DFT results

| crystal | space group | theory | shortest Ir nearest-neighbour distance [angstrom] | longest Ir bond length in the first coordination shell [angstrom] |
|---|---|---|---|---|
| monoclinic Ir$_3$Ba$_2$O$_8$ | C2/m | DFT-r2SCAN | 1.996 | 2.100 |
| IrRhSi2 | P21/m | DFT-r2SCAN | 2.416 | 3.157 |